First-principles data

At the hybrid DFT (HSE06) level, a C atom (bonded to 3 Si at 1.78 to 1.79 Å; 2.1 Å from the defect's centre; 3.5 Å into the 4H-SiC from the interface) at a Si vacancy (charge -3; spin moment 1 μB; 5.3 Å into the 4H-SiC from the interface) in a stack of SiO₂/4H-SiC(112̄0) (remark: one small model of the interface) shows an intrinsic-atomic-orbital (IAO) charge of C (ground state) of -1.18 e.